W(110)(2×1)-O at half-monolayer coverage, threefold-hollow sites, recoil ejection of WO from the surface, recoil of 10.74 eV along the outward normal given to the entire WO group with the ligands it shares with neighbours, 10 W–W and 2 O–W bonds to the surface, W 1.20 Å beneath the top atom, cell area 1.13 nm², 0 K, one trajectory, leaving fragment counted as the kicked atoms and ligands that stayed on, excluding any that detached by r²SCAN molecular dynamics -> rise of the leaving fragment at t = 202.41 fs 3.51 angstrom, rise of the leaving fragment at t = 268.41 fs 4.00 angstrom, rise of the leaving fragment at t = 349.4 fs 4.50 angstrom
H-modified Mo(110) (1.2 H nm⁻² added to the bare surface), recoil ejection of MoH from the surface, recoil of 7.852 eV along the outward normal given to the entire MoH group with the ligands it shares with neighbours, 10 Mo–Mo and 2 H–Mo bonds to the surface, Mo 1.11 Å beneath the top atom, cell area 0.84 nm², 0 K, one trajectory, leaving fragment counted as the kicked atoms and ligands that stayed on, excluding any that detached by r²SCAN molecular dynamics -> rise of the leaving fragment at t = 13.99 fs 0.54 angstrom, rise of the leaving fragment at t = 27.19 fs 1.00 angstrom, rise of the leaving fragment at t = 44.79 fs 1.56 angstrom, rise of the leaving fragment at t = 62.39 fs 2.04 angstrom, rise of the leaving fragment at t = 82.19 fs 2.50 angstrom, rise of the leaving fragment at t = 108.59 fs 3.00 angstrom